DFT results

Ba4PdTaO8 (Cmmm)
functional: r²SCAN
avg. Bader charge (Ba): 1.56 e
avg. Bader charge (Pd): 1.25 e
avg. Bader charge (Ta): 2.92 e
avg. Bader charge (O): -1.30 e

Na3YbBr6 (C2)
functional: r²SCAN+rVV10
closest Yb–Br contact distance: 2.76 Å
closest Na–Br contact distance: 2.91 Å

ordered Cs0.375Rb0.5K0.125F (R-3m)
functional: r²SCAN
mean atoms-in-molecules (AIM) basin volume for Cs: 34.7 Å^3
mean atoms-in-molecules (AIM) basin volume for Rb: 26.7 Å^3
mean atoms-in-molecules (AIM) basin volume for K: 21.8 Å^3
mean atoms-in-molecules (AIM) basin volume for F: 18.4 Å^3

Sc3P2 (Pnma)
functional: r²SCAN
11 component of the elastic stiffness tensor in Voigt notation: 149 GPa
12 component of the elastic stiffness tensor in Voigt notation: 68.5 GPa
13 component of the elastic stiffness tensor in Voigt notation: 63.4 GPa
22 component of the elastic stiffness tensor in Voigt notation: 190 GPa
23 component of the elastic stiffness tensor in Voigt notation: 60.7 GPa
33 component of the elastic stiffness tensor in Voigt notation: 179 GPa

Ba2Mg3AlGe4 (P-4m2)
functional: r²SCAN
G: 31.3 GPa
elastic modulus (E): 77.6 GPa
Poisson's coefficient ν: 0.24
density: 4.57 g/cm³
B: 49.9 GPa
universal anisotropy index A^U: 0.07

ScHf2Si2 (P4/mbm)
functional: r²SCAN
saturation magnetization: 0.090 T
spin polarization at the Fermi level: -1 %

Zr4NiAu (P4/mcc)
functional: r²SCAN
imaginary dielectric function ε_2 (interband only) at 3 eV: 13
imaginary dielectric function ε_2 (interband only) at 5 eV: 7.3

Ba2Zn2Si (C2/m)
functional: r²SCAN
net magnetic moment μ: 0.03 μB per atom

MoSi2-type Zr2Pd (I4/mmm)
functional: r²SCAN
ρλ along the worst axis: 13.9 ×10⁻¹⁶ Ω m²

YNiGaGe2 (Cmmm)
functional: r²SCAN
closest Ni–Ge contact distance: 2.27 Å
closest Ni–Ga contact distance: 2.39 Å
closest Y–Ge contact distance: 3.05 Å

Li6FeBr8 (I4/mmm)
functional: r²SCAN+U shifted to the HSE06 gap
zero-frequency electronic refractive index: 1.84
ε_∞: 3.37
refractive index at a wavelength of 589 nm: 1.87
V-number: 35
direct-transition absorption onset at α = 1 × 10⁴ cm⁻¹: 4.49 eV
calculated offset of the absorption onset above the band gap: 0.62 eV

CuAuTe2 (I-42d)
functional: r²SCAN+rVV10
imaginary dielectric function ε_2 (interband only) at 0.5 eV: 44
imaginary dielectric function ε_2 (interband only) at 0.75 eV: 25
imaginary dielectric function ε_2 (interband only) at 1 eV: 15
imaginary dielectric function ε_2 (interband only) at 1.25 eV: 7.2
imaginary dielectric function ε_2 (interband only) at 1.5 eV: 4.1
imaginary dielectric function ε_2 (interband only) at 2 eV: 1.5